Formula; Symmetry; System; Theory; Remark; Boron-11 hyperfine tensor eigenvalue closest to zero [MHz]; Middle ¹¹B hyperfine tensor eigenvalue (ordered by magnitude) [MHz]; Largest-magnitude principal value of the ¹¹B hyperfine tensor [MHz]; Core spin-polarisation contribution to the ¹¹B Fermi contact term [MHz]
c-BN; -; Cu-for-B substitution, charge -1, spin 1/2, about Cs symmetry, nucleus: B with 4 N at 1.51 to 1.59 Å, 2.58 Å from the atom with the most spin, mean of 2 alike, the lower in isotropic coupling's size of 2 such; HSE06; in a test radical the isotropic part was over 25% off the all-electron value; -0.93; -3.54; -4.35; 0.32
3C-SiC; F-43m, cubic; B–P complex (B_C–P_Si), 3C polytype, charge +1, spin 1/2, about Cs symmetry, nucleus: B with 1 P at 1.86 Å and 3 Si at 1.95 to 2.02 Å, part of the defect and with the most spin; HSE06; "probably depends on the cell's size; in a test radical the isotropic part was over 25% off the all-electron value"; -11.7; -12.1; 55.6; -29.5